According to r2SCAN+rVV10, the etch step *OH + *OH → *O + H2O(g) (H2O forming from OH and a neighbouring OH; once the site has reacted with 2 HF) on pristine (001) facet of monoclinic-phase ZrO2 (simulation cell of 1.07 nm²) (remark: the initial surface may have a lower form; the surface is metastable, as it has a lower form) has a highest occupied level of the slab (before the step, relative to vacuum) of -7.41 eV and a lowest unoccupied level of the slab (before the step, relative to vacuum) of -3.42 eV.

According to HSE06-D3(BJ)//r2SCAN+rVV10, the ligand transfer F* + SiHCl(CH3)2 → Cl* + SiHF(CH3)2, which hands Cl to a top Li atom (originally bonded to 5 F) on LiF(100) (1.18 nm² cell) (remark: r2SCAN+rVV10 missed its lab check on barriers; the saddle covers only part of the step) has an activation barrier (from the adsorbed state) of 0.94 eV, a transition-state energy (relative to the separated reactants) of 0.36 eV and a reverse barrier (from the adsorbed products) of 0.12 eV.

At the binary-encounter-Bethe (BEB) theory on G0W0 levels//ωB97X-D3(BJ) level, gaseous WSF3 (name: trifluorosulfidotungsten) (remark: not checked against measurements) shows a peak total electron-impact ionization cross section of 11.4 Å² and an electron energy at the peak of the ionization cross section of 89 eV.

According to PBEsol, rutile-type TiO2 with 1 B and 1 Ta substituted on the Ti sublattice per 16-formula-unit cell (most stable of the configurations tested, unstressed P1 structure, axes as in ideal rutile with a ≤ b) (remark: the same calculation in r2SCAN+rVV10 missed its lab check; the rutile cell can't hold a distortion that may lower it; the cell is polar, so this may be a frozen ferroelectric's response; undoped rutile TiO2 comes out much too soft) has a soft-mode frequency along a of 60 cm-1, a soft-mode frequency along b of 60 cm-1, a soft-mode frequency along c of 65 cm-1, a soft-mode share of the ionic permittivity along a of 0.38, a soft-mode share of the ionic permittivity along b of 0.31 and a soft-mode share of the ionic permittivity along c of 0.45.

At the LAK on r2SCAN geometries level, an O atom (bonded to 4 Zn at 1.94 to 2.03 Å) (the lower in coupling of 2 such) in amorphous In-Zn mixed oxide with a molar In-to-Zn ratio of 1:5 (quenched sample no. 5, free of defects) (remark: such values missed their lab check; a learned potential made the glass) shows a quadrupole coupling C_Q of ¹⁷O of -1.68 MHz.

According to r2SCAN+rVV10, one bromine atom on suspended defect-free monolayer 1H-WSe2 (remark: barely checked against measurements) has a binding energy (at its deepest site, against the free atom, positive if bound) of 0.82 eV and an energy relative to ½ Br2 (at its deepest site) of 0.33 eV.

At the HISS level, Pb_{Ga} in monoclinic Ga2O3 (Ga site, CN = 6 (O), d_avg = 2.00 Å, M = 1 μB (q = 0), 0 μB (q = -1)) (remark: one charge is never the lowest (negative U); the host also self-traps holes; such barriers missed their lab check, and real ones can be far lower) shows a classical capture barrier from the configuration-coordinate curves (hole capture at charge -1) of 1.99 eV and a Marcus capture barrier (hole capture at charge -1) of 1.51 eV.

At the PBEsol level, the band of the O-H stretch of hydrogen-bonded OH bonded to Si (the higher in wavenumber of 2 such; one mode per cell) at the reacting site after the step Sn-O-H* + HfCl4 → Sn-O-HfCl3* + HCl (earlier: SnCl4 binds at O-H and loses Cl as HCl, then H2O replaces the grafted group's Cl with OH, releasing HCl (three times)) on (101) surface of α-cristobalite SiO2 with 4.9 Q³ silanols/nm² (in-plane cell area of 1.6 nm²) (remark: such values missed their lab check in r2SCAN+rVV10; the product may have lower forms) shows a harmonic wavenumber of 3439 cm-1.

At the r2SCAN on HSE06 geometries level, the (Mg_{Hf} + Y_{Hf}) complex in baddeleyite-type HfO2 (charge 0, spin 1/2, about C1 symmetry, nucleus: O with 1 O at 1.32 Å, 1 Hf at 2.29 Å and 1 Mg at 2.30 Å, with the most spin) (remark: in a test radical the isotropic part was over 25% off the all-electron value) shows an isotropic ¹⁷O hyperfine coupling a of -57.0 MHz and an axial ¹⁷O hyperfine coupling b (A∥ = a + 2b) of -72.6 MHz.

According to binary-encounter-Bethe (BEB) theory on G0W0 levels//ωB97X-D3(BJ), gaseous WCl4(OH) (name: tetrachloro(hydroxo)tungsten) (remark: not checked against measurements) has a total electron-impact ionization cross section at 70 eV of 20.4 Å², a total electron-impact ionization cross section at 100 eV of 19.7 Å², a total electron-impact ionization cross section at 200 eV of 15.4 Å², a total electron-impact ionization cross section at 500 eV of 8.97 Å² and a total electron-impact ionization cross section at 1000 eV of 5.41 Å².

At the r2SCAN+rVV10 level, ZnEt2 adsorbed on bare amorphous Al2O3 (non-dissociative adsorption, θ = 0.90 nm⁻²) (remark: one small patch, and a learned potential made the glass; at best metastable, as a reacted form is lower in r2SCAN+rVV10; a bond of the surface opens) shows a shortest bond from adsorbate Zn to surface Al of 2.74 Å, a shortest bond from adsorbate C to surface Al of 2.09 Å, a shortest bond from adsorbate Zn to surface O of 2.07 Å, a largest change in Zn-C bond length on adsorption of 0.226 Å and a largest change in C-H bond length on adsorption of 0.014 Å.

According to HSE06 on r2SCAN geometries, an O atom (bonded to 2 In, 1 Ga and 1 Zn; 3.06 Å from the defect) at an O vacancy with one H 2.9 Å away (charge -1; as H on metal; the missing O was bonded to 2 In and 2 Ga; the metals nearest to the vacant site are Zn at 0.9 Å, In at 2.2 Å, In at 2.4 Å, Ga at 2.6 Å and Zn at 3.4 Å) in amorphous InGaZnO_x (In/Ga/Zn molar ratio 2/3/1) (remark: such values missed their lab check; a learned potential made the glass; metals trap two of the electrons, and in HSE06 such forms are almost never as stable as charge +1) has a quadrupole coupling C_Q of ¹⁷O of 2.92 MHz.

At the PBEsol with a finer k-mesh on r2SCAN+rVV10 geometries level, a zero-bias MIM junction of FE Hf0.5Zr0.5O2(001) (Pca2_1) with Mo(110) on both sides (8 cation planes thick, ordered alloy, bcc Mo strained to fit the film, abrupt single-domain model, polarization counted from cubic fluorite, polarized from bottom to top, with one added O atom in the bottom electrode, one per 79 Å², neutral cell) (remark: not checked against measurements) shows a formation energy of the added O (relative to O2 at 0 K, uncorrected) of -1.88 eV.

According to PBEsol, diffusion of rhenium along the Σ5 (210)[001] symmetrical tilt grain boundary in body-centered cubic molybdenum (remark: the same calculation in r2SCAN missed its lab check) has an energy of the substitutional Re above the most stable state of Re there of 0.00 eV and an energy of the Re interstitial or interstitialcy above the most stable state of Re there of 1.84 eV.

According to r2SCAN+rVV10, N2 adsorbed on bare Al(111) (coverage 0.91 per nm², intact) (remark: some Bader basins are ill defined) has a net Bader charge on the adsorbate of -0.02 e.

According to PBEsol ΔSCF on r2SCAN geometries, the (C_{As} + Ga_{As}) complex in ZB GaAs (charge -1, atom: C with 4 Ga at 2.00 to 2.07 Å, part of the defect) (remark: such values missed their lab check; one k-point can split like atoms by about 0.3 eV; less sure, as charge may have moved towards the hole) has a core-level C 1s binding-energy shift (relative to C on As's site at charge -1) of 0.09 eV.

At the RPBE level, diffusion of the interstitial C along the coincidence interface of tetragonal MoSi2(110) with Ti(0001) (surface cell ratio 4:9, misorientation 0.1°, Ti strain ε1 = 2.8%, ε2 = 2.5%) (remark: the same calculation in r2SCAN missed its lab check; an idealized interface; the defect probably lies lower away from the interface) shows a migration barrier (along [-111]) of 1.31 eV, a migration barrier (in the plane, perpendicular to [-111]) of 1.31 eV, a migration barrier in the easiest direction minus the bulk's of 0.95 eV and a migration barrier in the easiest direction minus the bulk's, plus the segregation energy of -3.83 eV.

At the r2SCAN level, bulk AlN (P63mc) in which arsenic occupies 2.78% of the nitrogen positions (impurity density 1.3×10²¹ cm⁻³) (neutral dopants in a periodic supercell, undoped r2SCAN lattice parameters, without SOC) (remark: not checked against measurements) shows a dopant scattering potential for electrons (rms matrix element times cell volume, between states 0.63 Å⁻¹ apart and 0.80 eV from the band edge) of 70 eV Å³.

According to r2SCAN with half a core hole, the O atom (of those within 4 Å) whose 1s level changes most at an O vacancy (charge +2) in amorphous In-Zn mixed oxide with a molar In-to-Zn ratio of 1:1 (remark: such values missed their lab check; a learned potential made the glass; some sites aren't minima in HSE06; some sites include a lasting rearrangement of the glass) has an onset of the O K-edge absorption (where the cross-section reaches 0.25 Mb, with 1 eV broadening, calibrated to ZnO's measured peak, mean over 32 sites) of 531.19 eV, an onset of the O K-edge absorption (where the cross-section reaches 0.25 Mb, with 1 eV broadening, calibrated to ZnO's measured peak, lowest of 32 sites) of 530.00 eV, an onset of the O K-edge absorption (where the cross-section reaches 0.25 Mb, with 1 eV broadening, calibrated to ZnO's measured peak, highest of 32 sites) of 531.97 eV, a scatter (1σ) of the onset of the O K-edge absorption (over 32 sites) of 0.44 eV, an onset of the O K-edge absorption (where the cross-section reaches 0.25 Mb, with 1 eV broadening, calibrated to ZnO's measured peak, mean over the 9 sites where it's bonded to 2 In and 2 Zn) of 531.29 eV and an onset of the O K-edge absorption (where the cross-section reaches 0.25 Mb, with 1 eV broadening, calibrated to ZnO's measured peak, mean over the 4 sites where it's bonded to 3 In) of 530.85 eV.

According to rev-vdW-DF2, C on Se's site beside a vacancy of Se in the same plane in free-standing monolayer 2H-MoSe2 (remark: such values missed their lab check) has a transition level above valence band (-1/-2) of 1.79 eV, a transition level below conduction band (-1/-2) of -0.30 eV and a transition level relative to the vacuum level (-1/-2) of -3.74 eV.

According to HSE06, the O interstitial near the interface between HfO2/SiO2 and Si0.5Ge0.5(001) strained to Si (depth 0.1 Å into a-SiO2 above interface 1, the upper Si0.5Ge0.5(001) face, Si coordination 2 at charge 0 and 2 at charge -2) (remark: one site in one model; the defect moves or rebonds away from this site) has a net spin moment (charge state -2) of 0.00 μB, a length of the O atom's shortest bond, to Si (charge state -2) of 1.629 Å and an intrinsic atomic orbital (IAO) charge of the O atom (charge state -2) of -0.90 e.

According to harmonic transition-state theory on r2SCAN+rVV10//rev-vdW-DF2, CH3CHCHC* → CH2CHCHC* + H* on the Si/Ti-terminated C54-TiSi2(131) surface (lattice parameters a < b < c) (remark: the same calculation in rev-vdW-DF2 missed its lab check on barriers) has a log10 of the forward rate constant in s⁻¹ (200 °C) of 6.9, a log10 of the forward rate constant in s⁻¹ (300 °C) of 8.0, a log10 of the forward rate constant in s⁻¹ (400 °C) of 8.7 and a log10 of the backward rate constant in s⁻¹ (300 °C, per site at unit coverages) of 8.7.

According to optB88-vdW//rev-vdW-DF2, TaF5 on TaSi2(10-12) with Si termination and an Ta precoverage of 17.7 per nm² (in-plane cell area 1.53 nm²) (remark: the same calculation in rev-vdW-DF2 missed its lab check on clean surfaces; an adsorbed state may be short-lived; the layer has a lower arrangement that the search missed) has an adsorption energy (negative if bound) of -4.83 eV and a change in adsorption energy from the clean surface (positive if weaker) of -3.98 eV.

At the r2SCAN level, the (N_{O} + V_{Y}) complex in C-type Y2O3 (charge +1, C1 symmetry, local vibrational mode: the 2nd highest of 3 found about its light atoms, an asymmetric O-N-O stretch) (remark: the defect has a further local mode, which wasn't calculated) shows a share of the mode's kinetic energy (on the defect's N) of 0.58, a share of the mode's kinetic energy (on an O 1.38 Å from the defect's N) of 0.20, a share of the mode's kinetic energy (on an O 1.36 Å from the defect's N) of 0.17 and an angle of the motion from a ⟨110⟩ direction (for the defect's N) of 2 degrees.

According to LC-ωPBE-D3(BJ)/SMD//B3LYP-D4 with no outer waters and a literature proton hydration energy, the aqueous equilibrium [Mn(SO4)(H2O)5] ⇌ [Mn(SO4)(OH)(H2O)4]⁻ + H⁺ (ligand, in any protonation state: sulfate) (remark: the same calculation in ωB97M-V/SMD missed its lab check; the method's mean absolute error on like measurements is 4.1 log units) has a pKa at 25 °C of 15.1.

At the r2SCAN level, Ga on Ti's site in Ti5Si3 in P63/mcm (the lowest of the inequivalent sites, rich limits set by the pure elements or spontaneous vacancies, ignoring other compounds) (remark: not checked against measurements) shows a solution energy (Ti-rich, Ga from bulk Ga) of 1.82 eV and a solution energy (Si-rich, Ga from bulk Ga) of 0.52 eV.

According to LC-ωPBE-D3(BJ)/SMD//B3LYP-D4, aqueous Si-O scission with OH⁻ as the etching species (SiF3-OSiH3 cluster for SiO2) (extra explicit waters: 6, etchant: 1 M, mechanism: associative) (remark: this method missed its lab check; in ωB97M-V/SMD it lies below a neighboring minimum, so is no barrier from that side) has a Gibbs energy of the third transition state relative to the separated reactants (2 H transfers, 25 °C) of -33.2 kJ/mol and a Gibbs energy of the fourth transition state relative to the separated reactants (H transfer, 25 °C) of -36.7 kJ/mol.

According to r2SCAN+rVV10//rev-vdW-DF2, Cl adatom on C6H6-precovered (1.8 per nm²), Si-terminated tetragonal MoSi2(112) (in-plane cell area 1.65 nm²) (remark: the same calculation in rev-vdW-DF2 missed its lab check on clean surfaces; an adsorbed state may be short-lived; the clean surface's cell may differ in width) has a change in adsorption energy from the clean surface (positive if weaker) of 0.15 eV.

At the RPBE at r2SCAN's lattice level, the (Si_{C} + Ti_{Si}) complex in 4H-SiC (4H polytype, charge +1, C3v symmetry, atom: the defect's Si, with 3 Si and 1 Ti as neighbours) shows a single-atom (Einstein) wavenumber (stiffest axis, with all other atoms held) of 446 cm-1.

At the harmonic transition-state theory on RPBE//rev-vdW-DF2 level, N2H4(ad) → NH2NH(ad) + H(ad) on Cp/Rh(211) (Cp precoverage 1.7 × 10¹⁴ cm⁻²) (in-plane cell area 1.78 nm²) (remark: the search may have missed a lower arrangement of the layer) shows a log10 of the forward rate constant in s⁻¹ (200 °C) of 6.7, a log10 of the forward rate constant in s⁻¹ (300 °C) of 7.8, a log10 of the forward rate constant in s⁻¹ (400 °C) of 8.6 and a log10 of the backward rate constant in s⁻¹ (300 °C, per site at unit coverages) of 1.8.

At the HISS level, a near-interfacial O_i defect in the a-HfO2/single-layer MoS2 heterostructure (0.4 Å into the monolayer MoS2 from interface 1, bonded to 3 Hf at charge +1, bonded to 3 Hf at charge -2, Fermi level at the VBM of monolayer MoS2, against O2 molecules) (remark: one site in one model; its depth differs with its charge; not checked against measurements) shows a formation energy (charge -1) of 2.54 eV and a formation energy (charge -2) of 3.26 eV.

At the optB88-vdW//rev-vdW-DF2 level, the reaction Ni(tmeda)Cl2* → Ni(tmeda)Cl* + Cl* on Ni/Si-terminated NiSi(111) precovered with 2.6 Si per nm² (1.54 nm² cell, tmeda: tetramethylethylenediamine) (remark: the same calculation in rev-vdW-DF2 missed its lab check on clean surfaces' barriers; the surface itself rearranges; further bonds break past the saddle; it binds differently on the clean surface) shows an energy of the transition state less that on the clean surface, both relative to the gas of 0.39 eV.